First-principles data

Q: What does LAK on r2SCAN geometries give for an H atom (neighbours Ga at 1.60 Å (which has 3 O); nearest O at 2.81 and 2.89 Å) at an O vacancy holding one H (charge +1; as H on metal; the missing O was bonded to 2 In, 1 Ga and 1 Zn; nearest metals Ga at 1.9 Å, Zn at 2.5 Å, In at 2.7 Å, In at 3.1 Å and In at 3.6 Å) in amorphous phase of In-Ga-Zn-O with 3:2:1 cation stoichiometry (remark: such values missed their lab check, which had only other elements; a learned potential made the glass)?
A: The electric quadrupole coupling constant C_Q of the ²H nucleus is 0.069 MHz and the quadrupolar asymmetry parameter η_Q is 0.08.